Computed values

* Nb₅Te₄ [I4/m]: r2SCAN Im ε_inter at ħω = 0.5 eV 71, Im ε_inter at ħω = 0.75 eV 47, Im ε_inter at ħω = 1 eV 32, Im ε_inter at ħω = 1.25 eV 22, Im ε_inter at ħω = 1.5 eV 18, Im ε_inter at ħω = 2 eV 18
* Fr₃Sr₂F₇ [I4/mmm]: r2SCAN shortest Sr–F bond length 2.39 Å, shortest Fr–F bond length 2.96 Å